{"compound": "reaction AlCl(OSiH3)(g) + e⁻ → AlCl⁺(g) + SiH3O(g) + 2e⁻", "method": "PBE0-D3(BJ)//ωB97X-D3(BJ)", "remark": "not checked against measurements", "thermodynamic threshold (T = 0 K) [eV]": 12.78}
{"compound": "the gas-phase dissociative electron attachment e⁻ + ZrFCl3 → ZrCl3 + F⁻", "method": "CCSD(T)//ωB97X-D3(BJ)", "remark": "not checked against measurements", "thermodynamic threshold (T = 0 K) [eV]": 3.18}
{"compound": "Cl-atom loss on electron ionization of gaseous SiCl(NCO) (products: Si(NCO)⁺ + Cl + 2 e⁻)", "method": "ωB97M-V//ωB97X-D3(BJ)", "remark": "not checked against measurements", "thermodynamic threshold (T = 0 K) [eV]": 11.25}
{"compound": "gas-phase dissociative electron attachment e⁻ + MgMe(OH) → Mg(OH) + CH3⁻", "method": "CCSD(T)//ωB97X-D3(BJ)", "remark": "not checked against measurements", "thermodynamic threshold (T = 0 K) [eV]": 2.69}
{"compound": "dissociative electron attachment to gas-phase GeCl(OH)3 forming OH⁻ and GeCl(OH)2", "method": "ωB97M-V//ωB97X-D3(BJ)", "remark": "not checked against measurements", "thermodynamic threshold (T = 0 K) [eV]": 2.59}
{"compound": "gas-phase dissociative ionization e⁻ + InH2(OiPr) → InH2⁺ + OiPr + 2 e⁻", "method": "ωB97M-V//ωB97X-D3(BJ)", "remark": "not checked against measurements", "thermodynamic threshold (T = 0 K) [eV]": 10.04}
{"compound": "gas-phase dissociative ionization e⁻ + SiMe3(iBu) → SiMe2(iBu)⁺ + CH3 + 2 e⁻", "method": "r2SCAN-D4//ωB97X-D3(BJ)", "remark": "not checked against measurements", "thermodynamic threshold (T = 0 K) [eV]": 9.60}
{"compound": "dissociative attachment of an electron to an isolated Cu(C3H5) molecule to give the allyl anion and atomic copper", "method": "B2GP-PLYP-D3(BJ)//ωB97X-D3(BJ)", "remark": "not checked against measurements", "thermodynamic threshold (T = 0 K) [eV]": 1.38}
{"compound": "the gas-phase dissociative ionization e⁻ + SeO3 → SeO2 + O⁺ + 2 e⁻", "method": "B2GP-PLYP-D3(BJ)//ωB97X-D3(BJ)", "remark": "not checked against measurements", "thermodynamic threshold (T = 0 K) [eV]": 15.57}
{"compound": "gas-phase dipolar dissociation Ti(SiH3)4 + e⁻ → Ti(SiH3)3⁺ (rearranged) + SiH3⁻ + e⁻", "method": "CCSD(T)//ωB97X-D3(BJ)", "remark": "not checked against measurements", "thermodynamic threshold (T = 0 K) [eV]": 6.20}
{"compound": "electron-attachment-induced NH3 loss from gas-phase AlCl2(NH3) giving AlCl2⁻", "method": "CCSD(T)//ωB97X-D3(BJ)", "remark": "not checked against measurements", "thermodynamic threshold (T = 0 K) [eV]": -1.17}
{"compound": "formation of the NHCl⁺/H⁻ ion pair in electron collisions with free NH2Cl molecules", "method": "PBE0-D3(BJ)//ωB97X-D3(BJ)", "remark": "not checked against measurements; a ground state's spin is unsure", "thermodynamic threshold (T = 0 K) [eV]": 13.53}
{"compound": "the gas-phase dissociative electron attachment e⁻ + Rh(CO)(N2) → Rh(CO)⁻ + N2", "method": "B2GP-PLYP-D3(BJ)//ωB97X-D3(BJ)", "remark": "not checked against measurements", "thermodynamic threshold (T = 0 K) [eV]": -0.68}
{"compound": "dissociative attachment process e + MoO2S → O⁻ + MoOS in the gas phase", "method": "B2GP-PLYP-D3(BJ)//ωB97X-D3(BJ)", "remark": "not checked against measurements", "thermodynamic threshold (T = 0 K) [eV]": 4.74}
{"compound": "Br-atom loss on electron ionization of gaseous SiH2FBr (products: SiH2F⁺ + Br + 2 e⁻)", "method": "r2SCAN-D4//ωB97X-D3(BJ)", "remark": "not checked against measurements", "thermodynamic threshold (T = 0 K) [eV]": 12.33}
{"compound": "reaction Si2H5(g) + e⁻ → SiH2⁺(g) + SiH3(g) + 2e⁻", "method": "B2GP-PLYP-D3(BJ)//ωB97X-D3(BJ)", "remark": "not checked against measurements", "thermodynamic threshold (T = 0 K) [eV]": 11.37}